Simulation summary

[r2SCAN on HSE06 geometries] β-Si3N4 (space group P63/m), Mn on Si's site, charge -2, spin 5/2, about Cs symmetry, nucleus: Si with 4 N at 1.64 to 1.75 Å, 3.1 Å from the atom with the most spin: net spin on the atom (in its Voronoi cell) = 0.015 electrons
[r2SCAN on HSE06 geometries] diamond cubic Si, substitutional Cd, charge 0, spin 1, about C3v symmetry, nucleus: Si with 4 Si at 2.36 Å, 3.73 Å from the atom with the most spin, mean of 6 alike (remark: the ground state is unsure): net spin on the atom (in its Voronoi cell) = 0.035 electrons